First-principles data

Q: What does rSCAN give for the (11-20) surface plane of BiSb (bismuth antimonide) in R3m, #160 (thickness t = 11.2 Å) (remark: doubtful: it includes the strain energy of another functional's geometry)?
A: The E_surf is 0.42 J/m².

Q: What does DFT-PBEsol give for the (110) surface plane of NiCuAl2 in P4/mmm, #123 (thickness t = 4.1 Å) (remark: doubtful: it includes the strain energy of another functional's geometry)?
A: The E_surf is 1.56 J/m².

Q: What does DFT-PBE give for the (10-10) surface plane of hcp technetium (thickness t = 11.8 Å) (remark: doubtful: it includes the strain energy of another functional's geometry)?
A: The E_surf is 2.50 J/m².

Q: What does SevenNet-0 (machine-learned potential) give for the (010) surface plane of AgGaAsBr in Cc, #9 (thickness t = 8.3 Å)?
A: The E_surf is 0.10 J/m².

Q: What does DFT-PBEsol give for the (100) surface plane of Cd2ZnS2Se in Imm2, #44 (thickness t = 8.1 Å)?
A: The E_surf is 0.41 J/m².

Task: estimate the DFT (r2SCAN) result for the (11-20) surface of NiAs-type NiTe in P63/mmc (7.9 Å film).
Answer: E_surf 0.46 J/m²

Q: What does DFT (r2SCAN) give for the (11-20) surface plane of In3Al2AsSb4 in R3m, #160 (thickness t = 4.4 Å) (remark: doubtful: it includes the strain energy of another functional's geometry)?
A: The E_surf is 0.39 J/m².

Task: estimate the DFT-PBE result for the (11-20) surface of Be in P63/mmc (3.4 Å film).
Answer: E_surf 2.11 J/m²
In experiments on Be (hcp, P63/mmc), the mean surface energy is 1 J/m².

Q: What does PBE+D3 give for the (110) surface plane of KHS (potassium bisulfide) in P21/m, #11 (thickness t = 9.5 Å) (remark: doubtful: it includes the strain energy of another functional's geometry)?
A: The E_surf is 0.22 J/m².

Q: What does PET-OMat-S (machine-learned potential) give for the (111) surface of L12 TiCo3 in Pm-3m (6.1 Å film)?
A: The E_surf is 2.26 J/m².

Q: What does DFT-PBE give for the (010) surface plane of InGaAlP3 in Cm, #8 (thickness t = 4.0 Å)?
A: The E_surf is 0.56 J/m².

Task: estimate the DFT-PBE result for the (100) surface plane of W2Mo in C2/m, #12 (thickness t = 9.5 Å).
Answer: E_surf 3.63 J/m²

Q: What does rev-vdW-DF2 give for the (11-20) surface of FeCo2 in P-6m2 (7.3 Å film) (remark: doubtful: it includes the strain energy of another functional's geometry)?
A: The E_surf is 2.59 J/m².

Task: estimate the DFT (LDA) result for the (110) surface plane of C1b MnPtSb (thickness t = 11.0 Å).
Answer: E_surf 1.44 J/m²

Q: What does DFT (LDA) give for the (100) surface plane of CoNi2Si6 in Immm, #71 (thickness t = 7.6 Å) (remark: doubtful: it includes the strain energy of another functional's geometry)?
A: The E_surf is 1.82 J/m².

Q: What does DFT-PBE give for the (110) surface plane of HfZrCN in P4/mmm, #123 (thickness t = 6.9 Å)?
A: The E_surf is 1.50 J/m².